First-principles data

We ran r2SCAN+rVV10//rev-vdW-DF2 on the dissociation of adsorbed CH₂NH into adsorbed CH₂ and NH on the Al-terminated RuAl(100) surface (remark: not checked against measurements) and found that its Δ_rE for separately adsorbed species is 0.21 eV.

We ran RPBE//rev-vdW-DF2 on the reaction cyclo[CH(O)CHCH2CH2CHCH]* + O* → cyclo[CH(O)CHCH2CHCHCH]* + OH* on Ir(211) (remark: not checked against measurements) and found that its Δ_rE for separately adsorbed species is -0.15 eV.

When CH₃CH(CH₃)CH₂C(CH₃)CH₃* → CH₃CH(CH₃)CHC(CH₃)CH₃* + H* on Ru(101̄5) is calculated with RPBE//rev-vdW-DF2 (remark: not checked against measurements), the Δ_rE for separately adsorbed species is -0.70 eV.

When the reaction N2H4* → 2 NH2* on Mo(110) precovered with 1.7 PhEt per nm² (1.75 nm² cell, PhEt: ethylbenzene) is calculated with rev-vdW-DF2 (remark: not checked against measurements; the search may have missed a lower arrangement of the layer), the Δ_rE for separately adsorbed species is -2.83 eV.